Simulation summary

Formula, Space group, System, measured, Theory, Result
Pt9Fe2Mn, P4/mmm, -, -, MACE-MPA-0 (machine-learned potential), bulk modulus B 240 GPa
Sr3IrFeO6, R-3c, -, -, r²SCAN, highest spin moment of any atom 4.000 Bohr magnetons
TaNbCN, P-6m2, +1% biaxial strain in the (0001) plane, -, PET-MAD-S 1.6 (machine-learned potential), volume 11 Å3/atom
ordered W0.25Mo0.75N, P-6m2, -, -, WC, average DOS within approximately ±0.2 eV of the Fermi level 0.371 states/eV per atom
V6Mn16Rh7, Fm-3m, -, -, PBE, total magnetic moment per atom 1.3 Bohr magnetons per atom
alpha-Al, -, initial space group R-3m, "shear modulus = 27 GPa (291 K), Young's modulus = 72 GPa (pure, soft)", PBE, average DOS within approximately ±0.2 eV of the Fermi level 0.412 states/eV per atom; Fermi velocity averaged over the Fermi surface 14.34 10⁵ m/s; polycrystalline shear modulus in the Voigt-Reuss-Hill approximation 28.00 GPa; polycrystalline Young's modulus (Hill) 75.10 GPa; energy with respect to the hexagonal close-packed structure -29.73 meV atom⁻¹
C15 Zn2Mg, -, R32 starting configuration, Zn2Mg (ε): formation enthalpy = -0.113 eV/atom, MACE-MPA-0 (machine-learned potential), formation energy from the elements -0.1 eV per atom
AlMoTi2C2, P63mc, under 5 GPa pressure, -, PET-OMAD-S (machine-learned potential), volume 12 Å3/atom
Cd2As3I, C2/c, -, -, PBE, average distance from the Cd site to its 2 nearest neighbors 2.700 Å
PbHg2Se2Te, Immm, -, -, WC, calculated band gap Eg 0.0 eV
ordered Hf0.5Zr0.5O2, Pmmn, -1.6% [100] uniaxial strain, -, PBEsol, "strain energy Es 2.270 meV atom⁻¹; uniaxial stress (+ tensile, − compressive) -4.013 GPa"
TaBiS2Se2, Cm, -1.5% [010] uniaxial strain, -, PBE+D3(BJ), volume 24 Å3/atom
VLi2S2, P-4m2, -, -, PBEsol, average DOS within approximately ±0.2 eV of the Fermi level 0.445 states/eV per atom; electron spin polarization in an energy window around EF 86.16 %; highest spin moment of any atom 2.193 Bohr magnetons
TaZrTe4, P-3m1, +1.5% [11-20] uniaxial strain, -, r2SCAN+rVV10, average DOS within approximately ±0.2 eV of the Fermi level 0.525 states/eV per atom
NbLiS3, R-3, +1.5% [1-100] uniaxial strain, -, PBEsol, average transverse strain -0.398 %
ordered Ga1.5Al0.5O3, R3, "(0001) biaxial strain, ε = +1%", -, PBE, electron effective mass m* 0.25 m_0